DFT results

* triclinic Ag2CdZn3Ga2S8 in P1, No. 1, substitutional Li impurity at the Cd site (Li_Cd): r²SCAN with HSE06 band edges (remark: further charges may be stable) number of unpaired spins in charge state 0 1, number of unpaired spins in charge state -1 0.00
* monoclinic lanthanum copper sulfide (LaCuS2) in P2_1/c, No. 14, S monovacancy (V_S), at (0.42, 0.12, 0.72) on a 4e lattice site: r²SCAN with HSE06 band edges (remark: further charges may be stable) number of unpaired spins in charge state +2 0.00, number of unpaired spins in charge state 0 0.00, number of unpaired spins in charge state -1 1, number of unpaired spins in charge state -2 0.00
* HgCdSeS in R3m, V on Cd's site: r²SCAN+rVV10 with HSE06 band edges (remark: further charges may be stable) number of unpaired spins in charge state +1 2
* m-zirconium(IV) oxide, substitutional N impurity at the O site (N_O), at (0.43, 0.17, 0.66) on a 4e lattice site: r²SCAN with HSE06 band edges (remark: further charges may be stable) number of unpaired spins in charge state +3 0.00, number of unpaired spins in charge state +2 1, number of unpaired spins in charge state +1 0.00, number of unpaired spins in charge state 0 1, number of unpaired spins in charge state -1 0.00
* monoclinic Na4MgTeO6 in C2, No. 5, O self-interstitial (O_i): r²SCAN with HSE06 band edges number of unpaired spins in charge state +1 1, number of unpaired spins in charge state 0 0.00
* karrooite (magnesium dititanate) in Cmcm, No. 63, substitutional Li impurity at the Mg site (Li_Mg): r²SCAN with HSE06 band edges (remark: further charges may be stable) number of unpaired spins in charge state +1 0.00, number of unpaired spins in charge state 0 1, number of unpaired spins in charge state -1 0.00
* Zn2SeS in R3m, interstitial S: r²SCAN with HSE06 band edges number of unpaired spins in charge state +1 1, number of unpaired spins in charge state 0 0.00
* moganite (SiO2) in C2/c, B on Si's site, site 8f at 0.17 0.25 0.15: r²SCAN with HSE06 band edges (remark: further charges may be stable) number of unpaired spins in charge state 0 1, number of unpaired spins in charge state -1 0.00
* CuPt-ordered In2AsP, As monovacancy (V_As): r²SCAN+rVV10 with HSE06 band edges number of unpaired spins in charge state +1 0.00, number of unpaired spins in charge state 0 1, number of unpaired spins in charge state -1 0.00
* natrotantite (Na2Ta4O11), Na monovacancy (V_Na): r²SCAN with HSE06 band edges (remark: further charges may be stable) number of unpaired spins in charge state +1 0.00, number of unpaired spins in charge state 0 1, number of unpaired spins in charge state -1 0.00
* orthorhombic cesium telluride (Cs2Te3) in Cmc2_1, No. 36, substitutional Sb impurity at the Te site (Sb_Te), 4a (0, 0.28, 0.65): r²SCAN+rVV10 with HSE06 band edges number of unpaired spins in charge state +1 0.00, number of unpaired spins in charge state 0 1, number of unpaired spins in charge state -1 0.00
* brannerite cadmium metavanadate, substitutional Cl impurity at the O site (Cl_O), on the 4i (0.33, 0, 0.87) site: r²SCAN with HSE06 band edges (remark: further charges may be stable) number of unpaired spins in charge state +1 0.00, number of unpaired spins in charge state 0 1
* orthorhombic barium difluoride in Pnma, No. 62, F self-interstitial (F_i): r²SCAN with HSE06 band edges number of unpaired spins in charge state +1 0.00, number of unpaired spins in charge state 0 1, number of unpaired spins in charge state -1 0.00
* monoclinic Cd2(SO4)(OH)2 in C2/c, No. 15, substitutional vanadium impurity at the Cd site: r²SCAN with HSE06 band edges number of unpaired spins in charge state +2 1, number of unpaired spins in charge state +1 2, number of unpaired spins in charge state 0 3
* monoclinic mercury zinc selenide (HgZn2Se3) in Cc, No. 9, Se on the Zn site (Se_Zn), 4a (0.0, 0.42, 0.0): r²SCAN+rVV10 with HSE06 band edges number of unpaired spins in charge state +2 0.00, number of unpaired spins in charge state +1 1, number of unpaired spins in charge state 0 0.00, number of unpaired spins in charge state -2 0.00
* triclinic hafnium zirconium oxide (HfZr3O8) in P1, No. 1, Zr self-interstitial (Zr_i): r²SCAN with HSE06 band edges (remark: further charges may be stable) number of unpaired spins in charge state +4 0.00, number of unpaired spins in charge state +2 0.00, number of unpaired spins in charge state +1 1, number of unpaired spins in charge state 0 0.00
* fluorite ceric oxide, substitutional Zr impurity at the Ce site (Zr_Ce): r²SCAN with HSE06 band edges number of unpaired spins in charge state +4 0.00, number of unpaired spins in charge state +3 1, number of unpaired spins in charge state +2 0.00, number of unpaired spins in charge state 0 0.00
* orthorhombic strontium zinc phosphide (Sr2ZnP2) in Cmc2_1, No. 36, substitutional C impurity at the P site (C_P), 4a (0, 0.17, 0.72): r²SCAN+rVV10 with HSE06 band edges number of unpaired spins in charge state 0 1, number of unpaired spins in charge state -1 0.00
* rhombohedral silicon oxide phosphate in R-3, No. 148, substitutional B impurity at the Si site (B_Si), Wyckoff site 6c, atomic coordinates 0, 0, 0.43: r²SCAN with HSE06 band edges (remark: further charges may be stable) number of unpaired spins in charge state 0 1, number of unpaired spins in charge state -1 0.00
* orthorhombic lead bromoiodide in Pnma, No. 62, I self-interstitial (I_i): r²SCAN+rVV10 with HSE06 band edges (remark: further charges may be stable) number of unpaired spins in charge state +3 0.00, number of unpaired spins in charge state +2 1, number of unpaired spins in charge state +1 0.00, number of unpaired spins in charge state -1 0.00
* rhombohedral K3(CO3)F in R-3c, No. 167, substitutional Cl impurity at the O site (Cl_O): r²SCAN with HSE06 band edges number of unpaired spins in charge state +1 0.00, number of unpaired spins in charge state 0 1, number of unpaired spins in charge state -1 0.00
* cubic Sc2GeSe4 in Fd-3m, No. 227, Sc self-interstitial (Sc_i): r²SCAN+rVV10 with HSE06 band edges number of unpaired spins in charge state +3 0.00, number of unpaired spins in charge state +2 1, number of unpaired spins in charge state +1 0.00, number of unpaired spins in charge state 0 1
* chalcopyrite copper thiogallate, Ga monovacancy (V_Ga): r²SCAN with HSE06 band edges (remark: further charges may be stable) number of unpaired spins in charge state 0 1, number of unpaired spins in charge state -2 1, number of unpaired spins in charge state -3 0.00
* tetragonal magnesium zinc sulfide (MgZnS2) in P-4m2, No. 115, substitutional Li impurity at the Zn site (Li_Zn): r²SCAN with HSE06 band edges (remark: further charges may be stable) number of unpaired spins in charge state 0 1, number of unpaired spins in charge state -1 0.00